DFT results

DFT-r2SCAN gives an O vacancy with added N near the interface of amorphous HfO2 on amorphous In2O3 (1.3 Å into the amorphous In2O3 from interface 1) (remark: one site in one model; one charge is only metastable; the glass itself may hold the carrier; includes a wider rearrangement of the stack; an unsure charge correction; the same calculation in HSE06 missed its lab check) a +4/+3 CTL referenced to the VBM of amorphous In₂O₃ of 1.23 eV and a +3/-1 CTL referenced to the VBM of amorphous In₂O₃ of 1.65 eV.